Calculated properties

Calculations on missing O atom with 2 F atoms added, near the boundary of amorphous SiO2 on amorphous InGaZnO4 (a-SiO2 side of interface 1, d = 5.6 Å) with DFT (r2SCAN) (remark: one site in one model; the same calculation in HSE06 missed its lab check) yield a +1/0 trap level above the valence band edge of amorphous InGaZnO4 of 0.43 eV.

Calculations on the aqueous-phase reaction of Si(OH)F2-OH with HF and H3O⁺ that breaks the Si–O bond (1 M pre-complexed etchant, +3 explicit H2O, associative route) with DLPNO-CCSD(T)/CBS//B3LYP-D4 plus ωB97M-V/SMD solvation (remark: this method missed its lab check; the change with temperature is unreliable) yield a lg(k/s⁻¹) per bond from Eyring theory at 80 °C and c(preassociated etchant) = 1 mol/L of 3.7.

With RPBE-D3//r²SCAN+rVV10, we obtain for Mo(NMe2)4 adsorbed on α-cristobalite SiO2(101) with 2.4 OSiMe3 and 2.4 OH per nm² (coverage 0.61 per nm², intact) (remark: not checked against measurements; one of several forms of this termination) a binding energy to the surface (negative if bound) of -0.66 eV.

Calculations on the addition reaction MoO2I2 + NH3 → MoO(NH2)(OH)I2 in the gas phase with r²SCAN-D4//ωB97X-D3(BJ) (remark: not checked against measurements) yield a ΔH_rxn at 298 K of 17.6 kJ mol⁻¹.